An O vacancy (charge +1; the missing O was bonded to 1 In and 2 Zn; nearest metals Zn at 2.1 Å, Zn at 2.2 Å, In at 2.2 Å, Zn at 3.5 Å and In at 5.0 Å) in reduced-density amorphous InGaZnO4 (ρ = 5.24 g cm⁻³) was studied in DFT-r2SCAN (remark: not checked against measurements; a learned potential made the glass; this form is never the stable one in HSE06), where its root-mean-square width of the entire electron spin resonance spectrum arising from indium, gallium and hydrogen hyperfine interactions equals 400.0 mT, its overall ESR hyperfine broadening from In, Ga and H nuclei (standard deviation σ, single dominant nucleus excluded) equals 37.5 mT and its PR_spin (fraction of cell, ≈170 atoms) equals 0.045.